Calculated properties

formula & system & functional & remark & result \\
\hline
gaseous As(NH2)(OtBu)2⁻ & doublet, anion of: aminobis(tert-butoxy)arsine & ωB97X-D3(BJ) & the ion is at best metastable & As Hirshfeld charge 0.17 e; Hirshfeld group charge q(NH2) of the amido ligand -0.17 e; Hirshfeld charge on each tert-butoxo ligand -0.50 e; unpaired spin population on arsenic from Hirshfeld analysis 0.71; Hirshfeld spin population of the amido group 0.11; Hirshfeld spin population on each tert-butoxo ligand 0.09 \\
gaseous As(NEtMe)2(OH)⁻ & doublet, anion of: bis(ethylmethylamino)(hydroxy)arsine & ωB97X-D3(BJ) & the ion is at best metastable & As Hirshfeld charge 0.10 e; least positive Hirshfeld charge on one ethylmethylamido ligand -0.42 e; most positive Hirshfeld charge on one ethylmethylamido ligand -0.32 e; q_Hirshfeld(OH) -0.35 e; unpaired spin population on arsenic from Hirshfeld analysis 0.63; lowest Hirshfeld spin population on one ethylmethylamido ligand 0.10 \\